{"formula": "a-TiO2–Nb2O5–SiO2 (63.4 mol% TiO2, 24.2 mol% Nb2O5, 12.4 mol% SiO2)", "xc": "r2SCAN+rVV10", "remark": "a learned potential made the glass", "harmonic vibrational heat capacity per unit mass at 500 K [J/g·K]": 0.702, "harmonic vibrational heat capacity per unit mass at 600 K [J/g·K]": 0.730}
{"formula": "a-ZrO2–TeO2 (35 mol% ZrO2, 65 mol% TeO2)", "xc": "r2SCAN+rVV10", "remark": "a learned potential made the glass", "harmonic vibrational heat capacity per unit mass at 500 K [J/g·K]": 0.458, "harmonic vibrational heat capacity per unit mass at 600 K [J/g·K]": 0.472}
{"formula": "a-Si0.55Y0.36Ca0.09O0.64N0.72", "xc": "r2SCAN+rVV10", "remark": "a learned potential made the glass", "harmonic vibrational heat capacity per unit mass at 500 K [J/g·K]": 0.688, "harmonic vibrational heat capacity per unit mass at 600 K [J/g·K]": 0.724}
{"formula": "a-TiO2–TeO2 (57 mol% TiO2, 43 mol% TeO2)", "xc": "r2SCAN+rVV10", "remark": "a learned potential made the glass", "harmonic vibrational heat capacity per unit mass at 500 K [J/g·K]": 0.582, "harmonic vibrational heat capacity per unit mass at 600 K [J/g·K]": 0.602}
{"formula": "amorphous Fe74Si13B9Zr2Co1Cu1", "xc": "r²SCAN", "remark": "a learned potential made the glass", "harmonic vibrational heat capacity per unit mass at 500 K [J/g·K]": 0.483, "harmonic vibrational heat capacity per unit mass at 600 K [J/g·K]": 0.490}
{"formula": "Co71Zr7B22 metallic glass (at.%)", "xc": "r²SCAN", "remark": "a learned potential made the glass", "harmonic vibrational heat capacity per unit mass at 500 K [J/g·K]": 0.464, "harmonic vibrational heat capacity per unit mass at 600 K [J/g·K]": 0.472}
{"formula": "amorphous Al30Si30Mg26P14 oxide", "xc": "r2SCAN+rVV10", "remark": "a learned potential made the glass", "harmonic vibrational heat capacity per unit mass at 500 K [J/g·K]": 1.00, "harmonic vibrational heat capacity per unit mass at 600 K [J/g·K]": 1.06}
{"formula": "a-Sb59Te41 (at.%)", "xc": "r2SCAN+rVV10", "remark": "a learned potential made the glass", "harmonic vibrational heat capacity per unit mass at 500 K [J/g·K]": 0.199, "harmonic vibrational heat capacity per unit mass at 600 K [J/g·K]": 0.200}